DFT results

Within r2SCAN+rVV10, a 3-atom Sn cluster on the bare, p(2×2)-reconstructed Si(100) surface with buckled dimers (prior to any reaction with the substrate) (remark: this method missed its lab check) is found to have an energy of the heaped or upright form less the flat-lying form of 2.21 eV. a 5-atom Ir cluster on monolayer WSe2 (unreacted with the surface) was studied in rev-vdW-DF2 (remark: the same calculation in r2SCAN+rVV10 missed its lab check), where its energy of the heaped or upright form less the flat-lying form equals -1.80 eV. Within HSE06+D3(BJ)//r2SCAN+rVV10, the clean α-Al$_{2}$O$_{3}$(0001) surface with an adsorbed Zn_6 cluster (prior to any reaction with the substrate) (remark: the same calculation in r2SCAN+rVV10 missed its lab check; the flat form isn't level) is found to have an energy of the heaped or upright form less the flat-lying form of 0.74 eV. a supported Mn_4 cluster on bare GaN(10$\bar{1}$0) (prior to any reaction with the substrate) was studied in r2SCAN+rVV10 (remark: this method missed its lab check; a much lower form may have been missed; the flat form isn't level), where its energy of the heaped or upright form less the flat-lying form equals 1.07 eV. Within rev-vdW-DF2, Ta4/MoS$_{2}$ monolayer, freestanding, with 1 in 16 top S atoms vacant (prior to any reaction with the substrate) (remark: the same calculation in r2SCAN+rVV10 missed its lab check; rests on an intact structure that is metastable against reacting with the surface; the flat form isn't level) is found to have an energy of the heaped or upright form less the flat-lying form of 0.57 eV. Within RPBE, a 6-atom Mo cluster on Cu(111) (unreacted with the surface) (remark: the same calculation in r2SCAN+rVV10 missed its lab check; a larger cell may hold a lower, longer shape; rests on an intact structure that is metastable against reacting with the surface) is found to have an energy of the heaped or upright form less the flat-lying form of 0.10 eV. Within r2SCAN+rVV10, a supported Ag_3 cluster on bare NiAl(110) (prior to any reaction with the substrate) (remark: this method missed its lab check) is found to have an energy of the heaped or upright form less the flat-lying form of 1.00 eV. 3-atom Ag cluster on the Co(0001) surface (prior to any reaction with the substrate) was studied in r2SCAN+rVV10 (remark: this method missed its lab check), where its energy of the heaped or upright form less the flat-lying form equals 1.25 eV. Within RPBE, a 3-atom Ni cluster on θ-TaN(0001) terminated by one monolayer of NH in the next N positions (prior to any reaction with the substrate) (remark: the same calculation in r2SCAN+rVV10 missed its lab check; a much lower form may have been missed; rests on an intact structure that is metastable against reacting with the surface; an idealized termination) is found to have an energy of the heaped or upright form less the flat-lying form of -1.39 eV. Within DFT-PBEsol, a 5-atom Ag cluster on TiN(111), with a full layer of NH in the places of the next N (unreacted with the surface) (remark: the same calculation in r2SCAN+rVV10 missed its lab check; a larger cell may hold a lower, longer shape; an idealized termination) is found to have an energy of the heaped or upright form less the flat-lying form of -0.16 eV. a 4-atom Cu cluster on bare AlN(10-10) (unreacted with the surface) was studied in HSE06+D3(BJ)//r2SCAN+rVV10 (remark: the same calculation in r2SCAN+rVV10 missed its lab check; the flat form isn't level), where its energy of the heaped or upright form less the flat-lying form equals 0.80 eV. a supported copper cluster of 4 atoms on uncovered CoSi$_{2}$(111) (Si-Co-Si trilayer-terminated) (prior to any reaction with the substrate) was studied in r2SCAN+rVV10 (remark: this method missed its lab check; the flat form isn't level), where its energy of the heaped or upright form less the flat-lying form equals 2.36 eV. Bi_2/(2×2)-O/Ru(0001) (θ_O = 0.25 ML, O at hcp sites) (prior to any reaction with the substrate) was studied in RPBE (remark: the same calculation in r2SCAN+rVV10 missed its lab check), where its energy of the heaped or upright form less the flat-lying form equals 2.50 eV. Ir_3 on α-cristobalite SiO$_{2}$(101) with 4.9 F/nm² (prior to any reaction with the substrate) was studied in r2SCAN+rVV10 (remark: this method missed its lab check; rests on an intact structure that is metastable against reacting with the surface), where its energy of the heaped or upright form less the flat-lying form equals -1.09 eV. a 6-atom Pd cluster on bare β-Mo$_{2}$N(001) (prior to any reaction with the substrate) was studied in RPBE (remark: the same calculation in r2SCAN+rVV10 missed its lab check), where its energy of the heaped or upright form less the flat-lying form equals 0.92 eV. a 3-atom In cluster on bare tetragonal W2N(001), of the β-Mo2N type (unreacted with the surface) was studied in DFT-PBEsol (remark: the same calculation in r2SCAN+rVV10 missed its lab check; the surface is metastable, as it has a lower form), where its energy of the heaped or upright form less the flat-lying form equals 0.74 eV. Within DFT-PBEsol, a 5-atom Cu cluster on bare ZrN(100) (unreacted with the surface) (remark: the same calculation in r2SCAN+rVV10 missed its lab check; the flat form isn't level) is found to have an energy of the heaped or upright form less the flat-lying form of -0.25 eV. Within rev-vdW-DF2, graphene-supported Ni_5 cluster (prior to any reaction with the substrate) (remark: the same calculation in r2SCAN+rVV10 missed its lab check) is found to have an energy of the heaped or upright form less the flat-lying form of -0.95 eV. Within HSE06+D3(BJ)//r2SCAN+rVV10, a 6-atom Mo cluster on β-Si3N4(10-10) with 4.5 NH2 and 4.5 NH per nm² (unreacted with the surface) (remark: the same calculation in r2SCAN+rVV10 missed its lab check; may include a change of the surface itself; a lower flat form between the capping groups may have been missed) is found to have an energy of the heaped or upright form less the flat-lying form of -2.94 eV. 5-atom Ag cluster on the Ti(0001) surface (prior to any reaction with the substrate) was studied in DFT-PBEsol (remark: the same calculation in r2SCAN+rVV10 missed its lab check; the program warned about an electronic state; the slab's magnetism may be an artefact), where its energy of the heaped or upright form less the flat-lying form equals 1.17 eV. Within r2SCAN+rVV10, 5-atom Ru cluster on the W(110) surface (prior to any reaction with the substrate) (remark: this method missed its lab check) is found to have an energy of the heaped or upright form less the flat-lying form of 2.70 eV.